Simulation summary

Cs2SnBr4I2 (I4/mmm)
functional: rVV10
remark: doubtful: it includes the strain energy of another functional's geometry
formation energy from the elements: -1.4 eV/atom

CuFeI4 (I-4)
functional: MACE-MPA-0 (machine-learned potential)
remark: not the ground state
formation energy from the elements: -0.4 eV/atom

W2ZnO4 (Fd-3m), -2.25% biaxial strain parallel to (111)
functional: DFT-PBEsol
calculated VBM–CBM gap: 0.0 eV

ZnIr2S4 (Fd-3m)
functional: SCAN0
calculated direct band gap: 3.095 eV

PtCu5 (P2/m)
functional: PBEsol+SOC
average DOS within approximately ±0.4 eV of the Fermi level: 0.341 states/eV per atom

RhIr2Al4 (R-3m)
functional: SevenNet-l3i5 (machine-learned potential)
lowest zone-center optical phonon frequency (negative if imaginary): 75.95 cm-1

cesium hafnium bromide (Cs2HfBr6) (Fm-3m), constrained to the Cs2HfI6 lattice
functional: DFT-HSE06
calculated VBM–CBM gap: 4.6 eV

ScInS2 (R-3m)
functional: DFT (LDA)
volume: 21 Å³/atom

RbCaSbBr6 (P312)
functional: HISS+SOC
C33: 9.91 GPa
C44: 4.74 GPa
Poisson's ratio (Voigt–Reuss–Hill average): 0.325
polycrystalline longitudinal sound velocity: 2.238 km s⁻¹
transverse wave speed cT in a polycrystalline solid: 1.139 km s⁻¹
elastic-constant Debye temperature TD: 111.2 K

Y3AlO (Pm-3m)
functional: SG4
volume: 20 Å³/atom

ordered CGe3.5Si1.5 (P3m1)
functional: PET-OMat-S (machine-learned potential)
C44: 46.24 GPa
Poisson's ratio (Voigt–Reuss–Hill average): 0.240
Vickers hardness (empirical model): 7.452 GPa
polycrystalline longitudinal sound velocity: 5.635 km s⁻¹
transverse wave speed cT in a polycrystalline solid: 3.294 km s⁻¹
elastic-constant Debye temperature TD: 409.3 K

LiRuBr4 (I-4)
functional: r2SCAN0
volume: 32 Å³/atom